Calculated properties

Sc4Si2TeSe [P2/m] by PET-OMat-S (machine-learned potential) => energy relative to the composition-weighted average of Sc2SiTe and Sc2SiSe in their R-3m forms 16.17 meV atom⁻¹
BaFe2Si2 [I4/mmm], (101) surface, 3.8 Å film by r2SCAN => nearest-neighbor distance averaged over all atoms 2.466 Å, film thickness t from the outermost nuclear positions 3.049 Å, min. internuclear distance 2.270 Å
Sn2SbSe4 [Fdd2, no. 43] by HLE17 => DOS near EF (about ±0.4 eV) 0.371 states/eV per atom
CoPt2 [I4/mmm, no. 139], (100) surface, 6.7 Å thick film by r2SCAN => nearest-neighbor distance averaged over all atoms 2.504 Å, film thickness t from the outermost nuclear positions 5.271 Å, min. internuclear distance 2.393 Å